{"compound": "Ti2FeRuCo2Al2", "space_group": "P-4m2", "method": "LDA", "remark": "doubtful: it includes the strain energy of another functional's geometry", "ΔH_f [eV/atom]": -0.70}
{"compound": "Sn4ZnCo2", "space_group": "R-3m", "method": "OFR2", "remark": "doubtful: it includes the strain energy of another functional's geometry", "ΔH_f [eV/atom]": -0.06}